Computed values

Crystal & Space group & Case & Method & Result \\
\hline
Hf$_3$O & P312 & - & GGA-PBEsol & heat of formation -1.45 eV atom⁻¹ \\
SnGeSe$_2$ & - & nanosheet, both in-plane lattice constants changed by +4% & GGA-PBEsol & m$_e$* 0.24 m₀ \\